Computed values

formula	system	functional	remark	log10 k_∞ (s⁻¹), upper bound, 200 °C	log10 k_∞ (s⁻¹), upper bound, 300 °C	log10 k_∞ (s⁻¹), upper bound, 400 °C
gas-phase reaction MnCp(CO)2(NMe3) → MnCp(CO)(NMe3) + CO	-	a collision-limit estimate on ωB97M(2)//PBE0-D3(BJ)	not checked against measurements; far from the other functionals; a ground state's spin is unsure	-8.9	-3.9	-0.4
gas-phase reaction BH2(OH) → BH2 + OH	-	a collision-limit estimate on ωB97M(2)//PBE0-D3(BJ)	not checked against measurements	-52.4	-40.1	-31.4
the gas-phase reaction ReO3F → ReO3 + F	-	a collision-limit estimate on ωB97M(2)//PBE0-D3(BJ)	not checked against measurements	-39.9	-29.8	-22.8
gas-phase reaction AlF2Cl → AlF2 + Cl	-	a collision-limit estimate on ωB97M(2)//PBE0-D3(BJ)	not checked against measurements	-36.0	-26.8	-20.3
gas-phase reaction Ga(vinyl)Cl2 → GaCl2 + vinyl	-	a collision-limit estimate on PBE0-D3(BJ)	not checked against measurements	-17.9	-11.5	-6.9
gas-phase reaction InCl3(AsH3) → InCl3 + AsH3	-	a collision-limit estimate on r²SCAN-D4//PBE0-D3(BJ)	not checked against measurements	10.6	11.7	12.5
gas-phase reaction [Sr(NEt2)2]2 → 2 Sr(NEt2)2	-	a collision-limit estimate on r²SCAN-D4//PBE0-D3(BJ)	not checked against measurements	-1.8	2.4	5.2
the gas-phase reaction [AlCl2(NH2)]2 → 2 AlCl2(NH2)	-	a collision-limit estimate on PBE0-D3(BJ)	not checked against measurements	-11.0	-5.4	-1.5
the gas-phase reaction TaCl(NH2)4 → TaCl(NH2)3 + NH2	-	a collision-limit estimate on CCSD(T)//PBE0-D3(BJ)	not checked against measurements	-21.0	-14.0	-9.1
gas-phase reaction MoCpMe(CO)3 → MoMe(CO)3 + Cp	-	a collision-limit estimate on CCSD(T)//PBE0-D3(BJ)	not checked against measurements	-27.0	-18.6	-12.7
gas-phase reaction Hf(OH)4 → Hf(OH)3 + OH	-	a collision-limit estimate on ωB97M(2)//PBE0-D3(BJ)	not checked against measurements	-42.6	-32.3	-25.1
the gas-phase reaction TiH(OMe)3 → Ti(OMe)3 + H	-	a collision-limit estimate on ωB97M-V//PBE0-D3(BJ)	not checked against measurements	-8.5	-3.8	-0.5
the gas-phase reaction TiCp2Br2 → TiCp2Br + Br	-	a collision-limit estimate on ωB97M-V//PBE0-D3(BJ)	not checked against measurements; unsure, as CCSD(T) disagrees	-6.2	-2.1	0.8
gas-phase reaction InCl3(PH3) → InCl3 + PH3	-	a collision-limit estimate on r²SCAN-D4//PBE0-D3(BJ)	not checked against measurements	9.2	10.5	11.5
gas-phase reaction GaMe3(NMe3) → GaMe3 + NMe3	-	a collision-limit estimate on ωB97M-V//PBE0-D3(BJ)	not checked against measurements	9.3	10.8	11.9
gas-phase reaction Ru(nacnac)3 → Ru(nacnac)2 + nacnac	nacnac: N,N'-dimethyl-2,4-pentanediiminato	a collision-limit estimate on ωB97M(2)//PBE0-D3(BJ)	not checked against measurements; a ground state's spin is unsure	-13.8	-7.5	-3.0